Task: estimate the r2SCAN+rVV10//rev-vdW-DF2 result for the reaction Rh(cod)(Cp)* + H* → Rh(cod)* + CpH* on Rh(100) (cod: 1,5-cyclooctadiene) (remark: this method puts whole depositions too far uphill).
Answer: ΔrE for separately adsorbed species -1.89 eV

Q: What does ωB97X-D3(BJ) give for the gas-phase abstraction Sc(MeCp)3 + CH3 → Sc(cyclo[C(CH2)CHCHCHCH])(MeCp)2 + CH4?
A: The Hirshfeld partial charge on the Sc atom of the first product is 0.38 e, the newly formed C–H bond distance in product 2 is 1.10 angstrom, the C-H Mayer BO (bond formed, product 2) is 1.00 and the Hirshfeld (stockholder) charge on the second product's C atom is -0.17 e.

Q: What does DFT (r2SCAN) give for a •Si≡SiO2 dangling-bond center close to the interface between SiO2 and (110)-oriented Si0.75Ge0.25 biaxially strained to Si (1.4 Å into the amorphous SiO2 from interface 1, total charge 0, reaction: Si-H + NH3 → Si-NH2 + H2) (remark: one path at one site in one model; an end point may not be fully relaxed; not checked against measurements)?
A: The reaction energy ΔEr (EFS − EIS) is -0.03 eV.

Task: estimate the binary-encounter-Bethe (BEB) theory on G0W0 levels//ωB97X-D3(BJ) result for gaseous ScH(NEtMe)2 (name: bis(ethylmethylamido)hydridoscandium) (remark: not checked against measurements).
Answer: k_ion (Maxwellian electrons, kBT = 2 eV) 1.2e-15 m³/s, k_ion (Maxwellian electrons, kBT = 3 eV) 7.7e-15 m³/s, k_ion (Maxwellian electrons, kBT = 5 eV) 4.4e-14 m³/s and k_ion (Maxwellian electrons, kBT = 10 eV) 2.1e-13 m³/s

Task: estimate the r2SCAN+rVV10 result for the reaction 1/2 N2(g) → N(surface) on clean W(110) surface after uptake of 1.2 N atoms/nm² (0.85 nm² slab cell) (remark: this method missed its lab check).
Answer: avg. reaction energy, zero to current coverage -2.16 eV

Task: estimate the PBE0-D3(BJ)//ωB97X-D3(BJ) result for the gas-phase ion-pair formation e⁻ + Si(NMe2)2 → Si(NMe2)⁻ + NMe2⁺ (rearranged) + e⁻ (remark: not checked against measurements; a ground state's spin is unsure).
Answer: thermochemical threshold at 0 K 9.03 eV

Q: What does hybrid DFT (HSE06) give for a V_O–2H complex near the o-Hf0.5Zr0.5O2(100)/a-SiO2 interface (1.8 Å from interface 1, on the orthorhombic Hf0.5Zr0.5O2 side) (remark: one site in one model; not checked against measurements)?
A: The binding energy (positive if bound) relative to 2 separate atoms of interstitial H 6.2 Å into the orthorhombic Hf0.5Zr0.5O2 (Fermi level at the CBM of orthorhombic Hf0.5Zr0.5O2) is 0.33 eV.

Task: estimate the r2SCAN ΔSCF on r2SCAN+rVV10 geometries result for a C atom (in C2H6InO; bonded to 3 H and C) of the adsorbed product of the step O-InEt2* + H2O → O-InEt(OH)* + C2H6 (earlier: InEt3 binds at O-H and loses Et as C2H6) on hydroxyl-covered wurtzite-type ZnO(0001) bearing 5.6 bridge-bonded OH groups per square nanometer (surface coverage 0.92 nm⁻²) (remark: not checked against measurements; the slab has an unscreened polarization field; the product may have lower forms).
Answer: core-level C 1s binding-energy shift (relative to C bonded to 3 H and C in gaseous InEt3) -1.51 eV, initial-state part of the C 1s shift (relative to C bonded to 3 H and C in gaseous InEt3) -0.64 eV and final-state (screening) part of the C 1s shift (relative to C bonded to 3 H and C in gaseous InEt3) -0.87 eV

Q: What does PBEsol at r2SCAN's lattice give for the nitrogen–germanium complex (N_i–Ge_Al) in wurtzite AlN (space group P63mc) (Cs geometry, charge q = 0)?
A: The N–N bond length at the defect is 1.467 angstrom.

Task: estimate the DFT (r2SCAN) result for a vacancy of As next to interstitial H in zinc-blende GaAs (space group F-43m) (charge 0, Cs symmetry, local vibrational mode: the 3rd highest of 3, a bend or wag of H across its bond to Ga) (remark: the cell may be too small).
Answer: fraction of the mode's kinetic energy localized on the defect's H atom 0.96 and angle between ⟨111⟩ and the displacement of the defect H atom 27 degrees

Task: estimate the CCSD(T) with measured sublimation enthalpies result for the reaction NiCp(NO)(g) + 5 NH3(g) → Ni(s) + 5 HCN(g) + 15/2 H2(g) + NO(g).
Answer: ΔH_rxn(298 K) 8.62 eV

Q: What does transition-state theory on PBEsol with r2SCAN+rVV10's prefactor give for a single adatom of Ag at a step of type A (square microfacet) on Cu(111) (remark: the same calculation in r2SCAN+rVV10 missed its lab check on barriers; the prefactor is assumed, and may be tenfold off)?
A: The Γex per path for step descent at 25 °C is 930 s⁻¹, the Γex per path for step descent at 100 °C is 63000 s⁻¹, the Γex per path for step descent at 250 °C is 7.7e+06 s⁻¹ and the Γex per path for step descent at 400 °C is 1.1e+08 s⁻¹.

Q: What does LAK on r2SCAN geometries give for an In atom (with a share of the trapped electrons; neighbours O at 2.16, 2.20, 2.21 and 2.39 Å; nearest metal Zn at 2.83 Å; 1.82 Å from the defect) at an O vacancy with one H 2.4 Å away (charge -1; as H on metal; the missing O was bonded to 2 In and 2 Zn; the metals nearest to the vacant site are In at 1.8 Å, Zn at 2.2 Å, In at 2.4 Å, Zn at 2.4 Å and Zn at 3.5 Å) in amorphous In-Zn-O with In:Zn = 1:2 (remark: such values missed their lab check, which had only other elements; a learned potential made the glass; it may ionize in a larger cell; metals trap two of the electrons, and in HSE06 such forms are almost never as stable as charge +1)?
A: The ¹¹⁵In quadrupole coupling C_Q (eQV_zz/h) is 261 MHz and the quadrupolar asymmetry parameter ηQ is 0.42.

Task: estimate the r2SCAN on HSE06 geometries result for the hafnium–boron complex (Hf_Si–B_Si) in alpha-quartz SiO2 (0 charge state, S = 1/2, symmetry close to C1).
Answer: net spin magnetization summed over all B sites -0.01 electrons, net spin magnetization summed over all Hf sites 0.00 electrons, net spin magnetization summed over all O sites 1.01 electrons and net spin magnetization summed over all Si sites 0.00 electrons

Q: What does r2SCAN-D4//ωB97X-D3(BJ) give for the metathesis reaction ReCl5 + SiH2Cl2 → ReHCl4 + SiHCl3 in the gas phase (remark: not checked against measurements; strong spin-orbit coupling is left out)?
A: The reaction enthalpy ΔHr (298 K) is -26.6 kJ mol⁻¹.

Q: What does r2SCAN+rVV10//rev-vdW-DF2 give for the decomposition of surface-bound BH3 to surface-bound BH2 and H on Mo(321) with 3.6 coadsorbed N(CH3)2 per nm² (slab cell with a surface area of 1.11 nm²) (remark: the same calculation in rev-vdW-DF2 missed its lab check on clean surfaces' barriers)?
A: The activation barrier relative to the adsorbed reactant is 0.01 eV and the change in transition-state energy from the clean surface, with both energies relative to the gas is 0.17 eV.